DFT results

Calculations on LaYNb₂O₂N₄ (space group Pmc2₁) with r2SCAN with the gap of HSE06, with independent particles yield a highest principal refractive index at 633 nm of 3.33.
Calculations on La₂TiNbO₃N₃ (space group Pm) (gap: HSE06, wavelength: 633, height: 127) with r2SCAN with the gap of HSE06, with independent particles yield a highest principal refractive index at 633 nm of 3.04.
With r2SCAN with the gap of HSE06, with independent particles, we obtain for TiSnO₃ (titanium tin oxide) (space group I4) a highest principal refractive index at 633 nm of 2.42.